When monoclinic CsGaS3 [P2_1/c] is calculated with r2SCAN meta-GGA, the ΔE_f is -1.00 eV per atom. We ran r2SCAN+U+rVV10 on triclinic CuO [P-1] and found that its maximum on-site magnetic moment is 0.65 μ_B, its magnetization is 0.06 T and its energy of the lowest non-ferromagnetic order relative to the ferromagnetic state is -51 meV per magnetic atom. As measured, CuO (C2/c) has an ordered moment of 0.65 μB (for Cu). We ran HSE06 hybrid DFT on Zn7HfPO4N5 [Cc] and found that its volume per atom is 11.9 Å3/atom. We ran HSE06 hybrid DFT on tetragonal ReAlSi [P4/nmm] and found that its calculated energy gap is 1.02 eV.